Simulation summary

| Crystal | Space group | System | Method | Result |
|---|---|---|---|---|
| C₄NbSi₃ | P3m1, No. 156 | - | MS-PBEl | density of states N(E) averaged over approximately EF ± 0.2 eV 0.309 states/eV per atom |
| Ti2MoSi6 | C222 | - | DFT-LDA | density of states N(E) averaged over approximately EF ± 0.2 eV 0.280 states/eV per atom |
| HgSn2Se2Te | P3m1 | - | r2SCAN+SOC | density of states N(E) averaged over approximately EF ± 0.2 eV 0.298 states/eV per atom |
| AsCu₃S₄ | P4̄3m, No. 215 | biaxially strained by +3% in the (111) plane, cell otherwise fixed | r²SCAN | density of states N(E) averaged over approximately EF ± 0.2 eV 0.371 states/eV per atom; energy difference ΔE with respect to the unstrained lattice 17.76 meV per atom; direction-averaged in-plane stress σip (positive for tension) 4.729 GPa |
| NW | Pm3̄m, No. 221 | - | LAK | density of states N(E) averaged over approximately EF ± 0.2 eV 0.238 states/eV per atom |
| YZrSnC | P63mc | - | SOGGA | density of states N(E) averaged over approximately EF ± 0.2 eV 0.259 states/eV per atom |
| V₃Zn | Cmmm, No. 65 | - | MS-B86bl | density of states N(E) averaged over approximately EF ± 0.2 eV 0.984 states/eV per atom; average band velocity magnitude at EF 3.167 10⁵ m/s |
| HgSeSn₃Te₃ | Amm2, No. 38 | - | WC | density of states N(E) averaged over approximately EF ± 0.2 eV 0.071 states/eV per atom |
| Hf₃Pd₂Ti | P4mm, No. 99 | biaxial ε∥ = -0.8%, (001) plane | r²SCAN | density of states N(E) averaged over approximately EF ± 0.2 eV 0.649 states/eV per atom; energy difference ΔE with respect to the unstrained lattice 0.764 meV per atom; direction-averaged in-plane stress σip (positive for tension) -0.912 GPa |
| AlRu₃Ta | Cmcm, No. 63 | - | DFT-LDA | density of states N(E) averaged over approximately EF ± 0.2 eV 0.671 states/eV per atom |
| AuCa₂Cu | Fm3̄m, No. 225 | - | GGA-PBEsol | density of states N(E) averaged over approximately EF ± 0.2 eV 0.709 states/eV per atom; average band velocity magnitude at EF 6.162 10⁵ m/s; Hill shear modulus 22.44 GPa; VRH Young's modulus 58.62 GPa; c11 73.33 GPa; c12 38.95 GPa |
| AgBiCu | I4mm, No. 107 | constrained to the AgCuIn lattice | DFT-LDA | density of states N(E) averaged over approximately EF ± 0.2 eV 0.259 states/eV per atom; average band velocity magnitude at EF 11.79 10⁵ m/s |
| Hf₂Se₄TaTe₂ | P3m1, No. 156 | +1% strain along the [11̄00] axis, no transverse cell relaxation | DFT-LDA | density of states N(E) averaged over approximately EF ± 0.2 eV 0.396 states/eV per atom |
| GaNi₂Y | R3̄m, No. 166 | - | r²SCAN | density of states N(E) averaged over approximately EF ± 0.2 eV 0.584 states/eV per atom; average band velocity magnitude at EF 5.109 10⁵ m/s; polarization-averaged intraband plasma energy 5.761 eV; unscreened plasma energy in the basal plane 6.367 eV; Drude plasma frequency for light polarized along c 4.301 eV; direction-averaged resistivity scaling figure of merit (ρ0λ) 8.946 10⁻¹⁶ Ω m² |
| Pd₃Se₄V | P4̄3m, No. 215 | constrained to the VNi₃Se₄ lattice | r²SCAN | density of states N(E) averaged over approximately EF ± 0.2 eV 0.965 states/eV per atom |
| Sr3Si5 | P-62m | - | mBEEF | density of states N(E) averaged over approximately EF ± 0.2 eV 0.294 states/eV per atom |